{"formula": "Sr5SnSe6", "sg": "C2/m, #12", "xc": "TM", "remark": "doubtful: it includes the strain energy of another functional's geometry", "formation energy [eV per atom]": -1.85}
{"formula": "InGa7P5As3", "sg": "Pm, #6", "case": "Si replacing Ga (site 2 of 7), on 1 of 28 sublattice sites", "xc": "r2SCAN+D3(BJ)", "remark": "doubtful", "substitution energy [eV]": 1.58}
{"formula": "FeCo3", "sg": "R-3m", "case": "(11-20) surface, 7.4 Å film", "xc": "HISS", "remark": "doubtful: it includes the strain energy of another functional's geometry", "surface energy [J/m²]": 1.94}
{"formula": "HfZr4Se10", "sg": "C2/m, #12", "case": "neutral Se self-interstitial, 30-atom simulation cell", "xc": "BEEF-vdW", "calculated widest gap near the Fermi level [eV]": 0.667, "calculated gap between filled and empty levels [eV]": 0.667}
{"formula": "delta′-NbN", "sg": "P6_3/mmc, #194", "case": "W replacing Nb, on 1 of 18 sublattice sites", "xc": "HSE06 hybrid DFT", "density of states within about 0.4 eV of the Fermi level [states/eV per atom]": 0.102}
{"formula": "CdZn3Se2Te2", "sg": "Amm2, #38", "case": "Sb replacing Te (next to 2 Cd and 2 Zn), on 1 of 8 sublattice sites", "xc": "HSEsol", "calculated widest gap near the Fermi level [eV]": 0.360, "calculated gap between filled and empty levels [eV]": 0.360, "net spin moment of the cell [μB]": 1, "largest spin moment on one atom [μB]": 0.247}
{"formula": "Hf3P", "sg": "Cmcm, #63", "xc": "rev-vdW-DF2", "density of states within about 0.4 eV of the Fermi level [states/eV per atom]": 0.619}
{"formula": "Y2HfN3", "sg": "I4/mmm, #139", "case": "neutral vacant N site (next to 4 Hf and 2 Y), 30-atom simulation cell, with respect to the elemental phases", "xc": "r2SCAN meta-GGA", "formation energy [eV]": 3.91}
{"formula": "MgZr3N", "sg": "Cmcm, #63", "case": "neutral N self-interstitial, 30-atom simulation cell, with respect to the elemental phases", "xc": "PET-OMat-S (machine-learned potential)", "formation energy [eV]": -2.70}
{"formula": "V2AgO6", "sg": "P-1", "case": "(110) surface, 9.9 Å film", "xc": "r2SCAN meta-GGA", "electron affinity [eV]": 6.51}
{"formula": "ZrNi4Cu", "sg": "F-43m", "case": "neutral Zr-on-Cu antisite, 24-atom cell, from the pure elements", "xc": "AM05", "remark": "doubtful: it includes the strain energy of another functional's geometry", "formation energy [eV]": -0.65}
{"formula": "MgBeSe2", "sg": "Cm", "case": "(010) surface, 5.8 Å film", "xc": "HISS", "calculated band gap [eV]": 3.71}
{"formula": "Mo3Ru", "sg": "Pm-3n", "xc": "DFT-LDA", "density of states within about 0.4 eV of the Fermi level [states/eV per atom]": 1.102}
{"formula": "Al2SnSe", "sg": "I-42d, #122", "xc": "HSE06 hybrid DFT", "bulk modulus [GPa]": 52}
{"formula": "TiSn3S6Se2", "sg": "R-3m, #166", "case": "Sb replacing Se, on 1 of 4 sublattice sites", "xc": "MACE-MPA-0+D3(BJ) (machine-learned potential)", "substitution energy [eV]": 1.11}
{"formula": "pyrite-type PbO2", "sg": "Pa-3", "case": "C substituting for O, 1 in 16", "xc": "r2SCAN meta-GGA", "substitution energy [eV]": 3.53}